r2SCAN gives AuCrS4 [P2/m, No. 10] a K_0 of 53 GPa. r2SCAN predicts that Ca2Rh3PdSn4 [P-4m2] has a K_0 of 97 GPa. r2SCAN gives TaV2N [C2/m, No. 12] a K_0 of 251 GPa. r2SCAN gives NbMo7 [P4/mmm, No. 123] a K_0 of 260 GPa. r2SCAN predicts that ZrCuGa [P63/mmc, No. 194] has a K_0 of 132 GPa. r²SCAN+U predicts that GaAlV2O6 [R3, No. 146] has a K_0 of 229 GPa. r²SCAN+U predicts that Sr3CoRuO6 [C2/c] has a K_0 of 113 GPa. r2SCAN gives Fe3Co2Ir3 [Pmmm] a K_0 of 234 GPa. r2SCAN predicts that PbCu2SiS4 [P3221, No. 154] has a K_0 of 60 GPa. r2SCAN gives Y6Ag5Al [Cmmm, No. 65] a K_0 of 71 GPa. r2SCAN predicts that ScFe2BP [I4mm, No. 107] has a K_0 of 152 GPa. r2SCAN gives LaPdF6 [P-1, No. 2] a K_0 of 49 GPa.